DFT results

Formula; Symmetry; Case; Theory; Remark; ⁹¹Zr anisotropic hyperfine coupling constant b (A∥ = a + 2b) [MHz]
m-zirconium oxide; -; gallium–nitrogen defect pair (Ga_Zr–N_O), charge -1, spin 1/2, on the O site with 3 Zr at a mean 2.09 Å, about C1 symmetry, nucleus: Zr with 6 O at 2.05 to 2.30 Å and 1 N at 2.21 Å, 2.21 Å from the atom with the most spin; r2SCAN on HSE06 geometries; "this charge is never the stable one; the isotropic part lacks core polarization; in a test radical the isotropic part was over 25% off the all-electron value"; 0.57
hafnium zirconate; Pc, monoclinic; tungsten-on-hafnium substitution, polar orthorhombic phase, Hf and Zr in alternate (001) planes, charge 0, spin 1, about C1 symmetry, nucleus: Zr with 7 O at 2.04 to 2.26 Å, 3.44 Å from the atom with the most spin; HSE06; "hardly checked against measurements for such a metal; the isotropic part lacks core polarization"; -0.33